DFT results

crystal	symmetry	case	functional	average volume per atom [Å3/atom]
ordered Hf0.75Ti0.25RhAs	Pm	-	PET-OMat-S (machine-learned potential)	16
Li4Zn3	I4/mmm	-	WC	14
Tl2Li2SeTe	P4mm	-	PBEsol	25
Sb3S4	C2/m	-	SCAN+rVV10	25
Pd6Ta7	R-3m	-	EAM (force field)	17
Al2Hg2MgCa	P-3m1	-	SevenNet-0 (machine-learned potential)	22
Au4MgP2	P42/mnm	-	r²SCAN	19
Ba2IrCuAl4	Amm2	-	PET-MAD-S 1.6 (machine-learned potential)	24
Fe3As2O8	P-1	+2% (001) biaxial strain	r²SCAN	13
Ba4Zr3S10	I4/mmm	+1.5% uniaxial strain along [110]	r²SCAN+SOC	27
NaCaSb	F-43m	-	LDA	31
AlBPSb	Pm	-1% (001) biaxial strain	PBEsol	19
Mo2Nb2CN3	P3m1	uniaxial [0001] strain of -1.2%	r²SCAN	11
Hg2MgS3	Cm	Cm-ordered	PBEsol	24
PtSrGe3	I4mm	-	PET-OMat-S (machine-learned potential)	21
CsRb2Ag3As2	R-3m	-4.5% biaxial strain in the (0001) plane	HSE06	30